First-principles data

Crystal & Space group & Method & Result \\
\hline
KRhO$_{2}$ & R3m & DD-r2SCANH & calculated minimum direct energy gap 3.605 eV \\
LaNiZnAl & R3m & WC & DOS within ~0.2 eV of E$_{F}$ 0.830 states/eV per atom; mean magnitude of the group velocity on the Fermi surface 3.062 10⁵ m/s \\